{"formula": "TlV4S8", "sg": "R3m", "xc": "r2SCAN meta-GGA", "remark": "the magnetic order is undecided", "largest atomic moment [μB]": 1.25, "magnetisation [T]": 0.00, "lead of parallel spins over the best other order [meV per magnetic atom]": 0.0}